{"formula": "zinc-blende Si₀.₅Ge₀.₅", "case": "Zn replacing Si (ZnSi), an ordered alloy, charge -1, spin 1/2, about Cs symmetry, nucleus: Ge with 4 Si at 2.40 to 2.41 Å, 3.89 Å from the atom with the most spin, mean of 2 alike", "xc": "HSE06", "remark": "probably depends on the cell's size; the isotropic part lacks core polarization", "isotropic ⁷³Ge hyperfine constant [MHz]": -4.26, "b(⁷³Ge) (hyperfine tensor with A∥ = a + 2b) [MHz]": -2.12}
{"formula": "diamond-cubic Ge", "sg": "Fd-3m", "case": "interstitial Cr, at the measured lattice, charge +1, spin 5/2, about Td symmetry, nucleus: Ge with 4 Ge at 2.43 to 2.44 Å, 5.01 Å from the atom with the most spin, mean of 4 alike", "xc": "PBEsol on HSE06 geometries", "remark": "the isotropic part lacks core polarization", "isotropic ⁷³Ge hyperfine constant [MHz]": -2.60, "b(⁷³Ge) (hyperfine tensor with A∥ = a + 2b) [MHz]": -0.07}